* thallous oxide (Tl₂O), isolated sheet, bilayer, parallel stacking, Tl over O: HSE06@PBE calculated smallest direct gap 1.264 eV
* cesium calcium chloride (CsCaCl₃) [P6₃/mmc, no. 194]: DFT-PBE density 2.661 g/cm³, mean distance to the nearest neighbour 2.954 Å, lattice constant a 7.608 Å, lattice constant c 6.957 Å, mean distance from Cl to its 2 nearest neighbours 2.741 Å [experiment: CsCaCl3 (Pm-3m): density 2.9 g/cm³]
* ordered Al₀.₅Ga₀.₅N [Pmm2, no. 25], 3/3 SL: DFT-PBE mean distance from Ga to its 4 nearest neighbours 1.962 Å
* indium (In) [I4/mmm, no. 139]: DFT-r2SCAN resistivity times mean free path, ρλ (along c) 8.011 10⁻¹⁶ Ω m²